ordered Ta₀.₅Nb₀.₅WMo₄ [P-1], +2.4% biaxial strain in the (100) plane, other dimensions held; MACE-MPA-0 (machine-learned potential) (remark: without LO-TO splitting); highest zone-center phonon frequency 225 cm-1